Computed values

a-GaZnO (Ga:Zn = 5:1), Ga atom (bonded to 4 O at 1.82 to 1.85 Å), sample 4, generated by quenching, no defect introduced by r2SCAN with semicore states (remark: such values missed their lab check; a learned potential made the glass; the sign means little, as η is near 1) → C_Q(⁷¹Ga) 8.0 MHz